At the PBEsol level, Pd₂GeSi in P4/mmm shows a mean atomic volume of 14.5 Å^3/atom.